| Crystal | Space group | Theory | Formation enthalpy [eV atom⁻¹] |
|---|---|---|---|
| intermetallic YPt2Cu | #123 | AM05 | -0.79 |
| ZrMoSi | Fmmm | DFT (r2SCAN) | -0.53 |